First-principles data

[DFT (PBE)] Co2ZrSi6 (Immm, #71) (remark: doubtful: it includes the strain energy of another functional's geometry): E_form = -0.40 eV atom⁻¹
[DFT (PBE)] TiWO5 (Amm2, #38) (remark: doubtful: it includes the strain energy of another functional's geometry): E_form = -2.40 eV atom⁻¹
[DFT (PBEsol)] W2MoC3Si3 (I4mm): E_form = 0.29 eV atom⁻¹
[DFT (PBEsol)] Sn2STe (C2/m, #12): E_form = -0.34 eV atom⁻¹